- ordered Mg₀.₅Zn₀.₅Se (No. 186), antimony atom occupying a magnesium lattice site (SbMg), 25% Sb: vdW-DF-C09 (remark: doubtful) net spin moment of the cell 0.469 μB, largest spin moment on one atom 0.264 μB